Simulation summary

According to r²SCAN+rVV10, ZrO₂ in the tetragonal P42/nmc phase with 6.25% cerium substitution on the cation sublattice (on a (001) polar-phase template at +1% epitaxial strain, in its own energetically favored orientation, one Zr₃₀Ce₂O₆₄ quasirandom configuration) (remark: not checked against measurements) has a tr(ε∞)/3 of 5.18.
According to r²SCAN+rVV10, Si-doped m-HfO₂ (P21/c), 6.25 cat% Si (relaxed lattice parameters and positions (zero stress), one Hf₃₀Si₂O₆₄ SQS, no configurational averaging) (remark: not checked against measurements) has a tr(ε∞)/3 of 4.48.
According to HSE06, polar orthorhombic (Pca21) Hf0.5Zr0.5O2 with Ni on 6.25% of the cation sites and compensating vacancies on 3.12% of the O sites (stress-free, one quasi-random Hf15Zr15Ni2O62 cell) (remark: not checked against measurements) has a tr(ε∞)/3 of 4.49.
According to r²SCAN+rVV10, tetragonal P42/nmc Hf₀.₅Zr₀.₅O₂ with Sr substituting 6.25% of the cation sites and charge-compensating vacancies on 3.12% of the O sites (on a (111) polar-phase template at -2% epitaxial strain, in its own energetically favored orientation, one Hf₁₅Zr₁₅Sr₂O₆₂ quasirandom configuration) (remark: not checked against measurements; the tetragonal cell is distorted, and is tetragonal only on average) has a tr(ε∞)/3 of 4.78.
At the PBEsol level, polar orthorhombic (Pca21) ZrO2 with N on 3.12% of the anion sites and F on 3.12% of the anion sites (Zr₃₂O₆₀N₂F₂ supercell, cell shape and volume relaxed to zero stress) (remark: not checked against measurements) shows a tr(ε∞)/3 of 5.55.
At the PBEsol level, polar orthorhombic (Pca21) ZrO2 with Sc on 12.5% of the cation sites and Nb on 12.5% of the cation sites (stress-free, one quasi-random Zr24Sc4Nb4O64 cell) (remark: not checked against measurements) shows a tr(ε∞)/3 of 5.69.
At the r2SCAN level, tetragonal (P42/nmc) HfO2 with Ce on 6.25% of the cation sites (clamped to the polar phase's (001) plane at 0% biaxial strain, in its own lowest orientation, one quasi-random Hf30Ce2O64 cell) (remark: not checked against measurements; the tetragonal cell is distorted, and is tetragonal only on average) shows a tr(ε∞)/3 of 4.80.
According to r²SCAN+rVV10, La-doped monoclinic Hf₀.₇₅Zr₀.₂₅O₂ (P21/c) with La on 6.25% of cation sites and charge-compensating vacancies on 1.56% of O sites (relaxed lattice parameters and positions (zero stress), one Hf₂₃Zr₇La₂O₆₃ SQS, no configurational averaging) (remark: not checked against measurements) has a tr(ε∞)/3 of 4.65.
According to HSE06, tetragonal (P42/nmc) HfO2 with Y on 6.25% of the cation sites, Sc on 6.25% of the cation sites and compensating vacancies on 3.12% of the O sites (stress-free, one quasi-random Hf28Y2Sc2O62 cell) (remark: not checked against measurements; the tetragonal cell is distorted, and is tetragonal only on average) has a tr(ε∞)/3 of 4.34.
At the r²SCAN+rVV10 level, tetragonal P42/nmc Hf₀.₇₅Zr₀.₂₅O₂ with Ba substituting 3.12% of the cation sites and charge-compensating vacancies on 1.56% of the O sites (relaxed lattice parameters and positions (zero stress), one Hf₂₃Zr₈BaO₆₃ SQS, no configurational averaging) (remark: not checked against measurements; the tetragonal cell is distorted, and is tetragonal only on average) shows a tr(ε∞)/3 of 4.83.
According to r²SCAN+rVV10, P42/nmc Sr:ZrO₂ (6.25% Sr on the cation sublattice, 3.12% compensating V_O on the O sublattice, dopants filling adjacent (010) cation planes in sequence, indexed in the polar-phase cell) (Zr₃₀Sr₂O₆₂ supercell, cell shape and volume relaxed to zero stress) (remark: not checked against measurements) has a tr(ε∞)/3 of 4.98.
At the PBEsol level, HfO₂ in the tetragonal P42/nmc phase with 6.25% silicon substitution on the cation sublattice (on a (001) polar-phase template at +2% epitaxial strain, in its own energetically favored orientation, one Hf₃₀Si₂O₆₄ quasirandom configuration) (remark: not checked against measurements; the tetragonal cell is distorted, and is tetragonal only on average) shows a tr(ε∞)/3 of 4.90.
At the LDA level, monoclinic (P21/c) Hf0.25Zr0.75O2 with Ba on 6.25% of the cation sites and compensating vacancies on 3.12% of the O sites (stress-free, one quasi-random Zr23Hf7Ba2O62 cell) (remark: not checked against measurements) shows a tr(ε∞)/3 of 5.19.
At the PBEsol level, tetragonal (P42/nmc) Hf0.5Zr0.5O2 with Y on 6.25% of the cation sites and compensating vacancies on 1.56% of the O sites (stress-free, one quasi-random Hf15Zr15Y2O63 cell) (remark: not checked against measurements) shows a tr(ε∞)/3 of 5.32.
According to HSE06, P42/nmc Al:HfO₂ (6.25% Al on the cation sublattice, 1.56% compensating V_O on the O sublattice, dopants filling adjacent (010) cation planes in sequence, indexed in the polar-phase cell) (Hf₃₀Al₂O₆₃ supercell, cell shape and volume relaxed to zero stress) (remark: not checked against measurements; the tetragonal cell is distorted, and is tetragonal only on average; the cell is held, and may deform if free) has a tr(ε∞)/3 of 4.34.
According to LDA, tetragonal P42/nmc Hf₀.₅Zr₀.₅O₂ with Ca substituting 9.38% of the cation sites and charge-compensating vacancies on 4.69% of the O sites (relaxed lattice parameters and positions (zero stress), one Zr₁₅Hf₁₄Ca₃O₆₁ SQS, no configurational averaging) (remark: not checked against measurements; the tetragonal cell is distorted, and is tetragonal only on average; nearer to cubic than to tetragonal) has a tr(ε∞)/3 of 5.15.